* monoclinic Cu$_{2}$HgS$_{3}$SeSn (Cm), $\mathrm{Cl_{Se}}$ defect, sublattice concentration 1/4: HSE06 substitution energy 0.55 eV
* monoclinic Sc$_{6}$Se$_{5}$Sn (C2/m), $\mathrm{Al_{Sc}}$ defect (site 1 of 2), sublattice concentration 1/24: r²SCAN substitution energy 2.68 eV
* In2Ga2As3Sb (Pmm2), Ge substituting for Ga (next to 4 As), 1 in 8: PET-MAD-S 1.6 (machine-learned potential) substitution energy 1.05 eV
* hexagonal GaSe (P$\bar{6}$m2), $\mathrm{Sn_{Se}}$ defect (site 1 of 2), sublattice concentration 1/16: rVV10 (remark: doubtful) substitution energy 2.46 eV
* cubic N$_{2}$RbV (Fd$\bar{3}$m), $\mathrm{C_{N}}$ defect, sublattice concentration 1/16: SOGGA (remark: doubtful: the cell's symmetry or starting geometry may have kept it from a lower structure) substitution energy 3.55 eV
* tetragonal AuPd$_{2}$Zn (P4/mmm), $\mathrm{Cu_{Au}}$ defect, sublattice concentration 1/8: PET-OMat-S (machine-learned potential) substitution energy 0.17 eV
* orthorhombic CdHg$_{2}$Te$_{3}$ (Pmm2), $\mathrm{Se_{Te}}$ defect (site 2 of 4), sublattice concentration 1/12: LDA (remark: doubtful: it includes the strain energy of another functional's geometry) substitution energy -0.07 eV
* monoclinic ScTe$_{2}$ (C2/m), $\mathrm{Ti_{Sc}}$ defect, sublattice concentration 1/10: HSE06 substitution energy 1.27 eV